formula	case	theory	remark	result
amorphous SiO2 with 2.1 OSiMe3 and 2.1 OH per nm²	etch step (*O)3Si(OSi(CH3)3) + HCl(g) → (*O)2SiCl(OSi(CH3)3) + *OH (HCl breaking the Si-O back bond), at the Si that starts bonded to O at 1.59, O at 1.61, O at 1.65 and O at 1.65 Å, whose 1.65 Å bond breaks, 1.45 nm² cell	r2SCAN+rVV10	this method missed its lab check on barriers; one patch of a glass that a learned potential made; one site of one small amorphous model	E(TS) − E(adsorbed reactants) 1.54 eV; energy of the transition state with respect to the infinitely separated reactants 1.17 eV; reverse activation energy 2.15 eV
Cl-covered Si(111)	reaction SiCl2(g) + Cl* → SiCl3* (insertion in a surface bond) at a surface Si atom, 1.15 nm² cell	HSE06-D3(BJ)//r2SCAN+rVV10 with a CCSD(T) cluster correction	not checked against measurements	surface reaction barrier from the adsorbed reactant, E_act 1.12 eV; ETS − E(separated reactants) 0.79 eV; reverse activation energy 1.61 eV; overall reaction barrier, maximum energy rise from any state to a subsequent state 1.12 eV